Cd3S2Se (P3m1) (+2% uniaxial strain along [0001], other dimensions held) was studied in DFT-PBEsol, where its average nearest-neighbor distance equals 2.568 Å, its shortest bond length from Se to its first coordination sphere equals 2.622 Å and its maximum first-shell bond length around selenium equals 2.661 Å.

anatase titanium dioxide (I4₁/amd) (+1% [110] uniaxial strain, lateral dimensions fixed) was studied in DFT-PBE, where its average nearest-neighbor distance equals 1.957 Å, its shortest bond length from O to its first coordination sphere equals 1.957 Å and its maximum first-shell bond length around oxygen equals 2.005 Å.

Within DFT-PBEsol, Ba1 Ir1 O4 Sr1 (I4mm) (applied [100]–[001] shear of +3%) is found to have an average nearest-neighbor distance of 2.155 Å, a shortest bond length from Ba to its first coordination sphere of 2.522 Å and a maximum first-shell bond length around barium of 2.878 Å.

Within DFT-PBEsol, Si2SnGe (P31m) (-3% biaxial strain in the (0001) plane, other dimensions held) is found to have an average nearest-neighbor distance of 2.386 Å, a shortest bond length from Ge to its first coordination sphere of 2.327 Å and a maximum first-shell bond length around germanium of 2.611 Å.

Within DFT-PBEsol, cadmium titanate (CdTiO₃) (R3c) (lattice parameters set to ZnTiO₃ values) is found to have an average nearest-neighbor distance of 1.905 Å and a mean Cd-site bond distance (CN = 6) of 2.296 Å.

hexagonal gadolinia (-3% [112̄0] uniaxial strain, lateral dimensions fixed) was studied in DFT-PBEsol, where its average nearest-neighbor distance equals 2.268 Å, its shortest bond length from O to its first coordination sphere equals 2.202 Å and its maximum first-shell bond length around oxygen equals 2.593 Å.

Within rev-vdW-DF2, As1 Ba1 Cl1 Mn1 (Cm) (under biaxial strain of +3.6% in the (001) plane, other dimensions fixed) is found to have an average nearest-neighbor distance of 2.713 Å, a shortest bond length from As to its first coordination sphere of 2.633 Å and a maximum first-shell bond length around arsenic of 2.702 Å.

Within DFT-PBE, Ba1 P1 Se3 (P2₁/c) (+1.6% [001] uniaxial strain, lateral dimensions fixed) is found to have an average nearest-neighbor distance of 2.444 Å, a shortest bond length from P to its first coordination sphere of 2.203 Å and a maximum first-shell bond length around phosphorus of 2.276 Å.

Within DFT-PBEsol, Al1 C1 N2 (P6₃/mmc) (lattice parameters set to InCN₂ values) is found to have an average nearest-neighbor distance of 1.550 Å and a mean Al-site bond distance (CN = 6) of 2.424 Å.

Within DFT-PBEsol, Al3 Cd2 In1 O8 (Cm) (under biaxial strain of +4.5% in the (001) plane, other dimensions fixed) is found to have an average nearest-neighbor distance of 1.997 Å, a shortest bond length from In to its first coordination sphere of 2.216 Å and a maximum first-shell bond length around indium of 2.283 Å.

Within DFT-PBEsol, a sheet of Sn3PbS2Se2 (+0.75% biaxial strain in its plane) is found to have an average nearest-neighbor distance of 2.655 Å, a distance between the outermost atomic planes of 2.811 Å, a shortest bond length from Pb to its first coordination sphere of 2.665 Å and a maximum first-shell bond length around lead of 3.079 Å.

Within PBE+D3(BJ), Mo3 S8 W1 (Pmm2) (under biaxial strain of +2% in the (010) plane, other dimensions fixed) is found to have an average nearest-neighbor distance of 2.414 Å, a shortest bond length from Mo to its first coordination sphere of 2.414 Å and a maximum first-shell bond length around molybdenum of 2.423 Å.

In5 Ir1 La1 (P4/mmm) (under biaxial strain of +1.6% in the (001) plane, other dimensions fixed) was studied in DFT-PBEsol, where its average nearest-neighbor distance equals 2.939 Å, its shortest bond length from La to its first coordination sphere equals 3.313 Å and its maximum first-shell bond length around lanthanum equals 3.362 Å.

Al1 Mn3 (I4/mmm) (lattice parameters set to Mn₃Ga values) was studied in DFT-PBEsol, where its average nearest-neighbor distance equals 2.548 Å and its mean Al-site bond distance (CN = 12) equals 2.578 Å.

Cr1 O8 Ta3 (Immm) (lattice parameters set to V₃CrO₈ values) was studied in DFT-PBE, where its average nearest-neighbor distance equals 1.884 Å and its mean Ta-site bond distance (CN = 6) equals 1.960 Å.

Within DFT-PBEsol, Si4GeC3 (P-43m) (+3% biaxial strain in the (001) plane, other dimensions held) is found to have an average nearest-neighbor distance of 2.033 Å, a shortest bond length from Si to its first coordination sphere of 2.000 Å and a maximum first-shell bond length around silicon of 2.248 Å.